Formula & System & Functional & Remark & Ea for desorption of the gaseous product (Arrhenius, 250 °C) [eV] & log10 of the pre-exponential of the product desorption step in s⁻¹ at 250 °C & Base-10 logarithm of the product desorption rate constant in s⁻¹ at 250 °C \\
\hline
amorphous SiO2 with 4.1 OH per nm² & reaction O-H* + SnCl4 → O-SnCl3* + HCl, 1.45 nm² cell, gas at 10 Pa & transition-state theory on r2SCAN+rVV10 & not checked against measurements; one patch of a glass that a learned potential made; the slab has a lower form & 0.29 & 15.2 & 12.5 \\